First-principles data

compound  space group  case  functional  result
D03 Ni3Sn  -  -  PBE  wavenumber of the lowest-lying optical phonon at the Brillouin zone centre (negative if imaginary) 155.1 cm^-1
tetragonal cesium superoxide  I4/mmm  ε_biax = +2% in the (001) plane, all other strains zero  PBEsol  wavenumber of the lowest-lying optical phonon at the Brillouin zone centre (negative if imaginary) 108.6 cm^-1
trigonal CoFeNi  P3m1  -  MACE-MPA-0 (machine-learned potential)  wavenumber of the lowest-lying optical phonon at the Brillouin zone centre (negative if imaginary) 94.49 cm^-1
tetragonal SiS2  I-42d  -4.5% uniaxial strain along [100], other dimensions held  PBE  wavenumber of the lowest-lying optical phonon at the Brillouin zone centre (negative if imaginary) 116.8 cm^-1
hexagonal W3MoS8  P-6m2  ε_biax = -4.5% in the (0001) plane, all other strains zero  PBE+D3(BJ)  wavenumber of the lowest-lying optical phonon at the Brillouin zone centre (negative if imaginary) 25.44 cm^-1; ε∞ (isotropic average) 12.31; n∞ (orientational average) 3.509
trigonal Ti3AlN4  P3m1  -  PET-OMAD-S (machine-learned potential)  wavenumber of the lowest-lying optical phonon at the Brillouin zone centre (negative if imaginary) 126.9 cm^-1
trigonal PbCdSe2  P3m1  -  PBE  wavenumber of the lowest-lying optical phonon at the Brillouin zone centre (negative if imaginary) 21.23 cm^-1
tetragonal Hg2BrI  I4mm  -  PBEsol  wavenumber of the lowest-lying optical phonon at the Brillouin zone centre (negative if imaginary) 26.35 cm^-1; ε∞ (isotropic average) 7.923; n∞ (orientational average) 2.815; signed birefringence (nε − nω) 1.045
PdAs2  I4/mmm  +2.4% biaxial strain in the (001) plane  PBE+D3(BJ)  wavenumber of the lowest-lying optical phonon at the Brillouin zone centre (negative if imaginary) 31.08 cm^-1
orthorhombic FePI  Pmn21  uniaxial ε_[010] = +2%, ε⊥ = 0  PBEsol  wavenumber of the lowest-lying optical phonon at the Brillouin zone centre (negative if imaginary) 106.6 cm^-1
In5P4As  R3m  -  GFN1-xTB (tight binding)  wavenumber of the lowest-lying optical phonon at the Brillouin zone centre (negative if imaginary) 26.06 cm^-1
In2Ga2AlSb5  R3m  -  r2SCAN  wavenumber of the lowest-lying optical phonon at the Brillouin zone centre (negative if imaginary) 28.64 cm^-1
orthorhombic TaMoCo2  Cmmm  shear strain of +2.4% between the [001] and [100] directions  PET-OMat-S (machine-learned potential)  wavenumber of the lowest-lying optical phonon at the Brillouin zone centre (negative if imaginary) 63.20 cm^-1
orthorhombic ZrSiO4 (zirconium silicate)  Cmmm  P = 6 GPa  rigid-ion Morse (force field)  wavenumber of the lowest-lying optical phonon at the Brillouin zone centre (negative if imaginary) -248.6 cm^-1
FeSi-type cobalt monogermanide  -  -  RPBE  wavenumber of the lowest-lying optical phonon at the Brillouin zone centre (negative if imaginary) 115.5 cm^-1
W2MoSi6  C222  +1.5% biaxial strain in the (100) plane  PBEsol  wavenumber of the lowest-lying optical phonon at the Brillouin zone centre (negative if imaginary) 148.2 cm^-1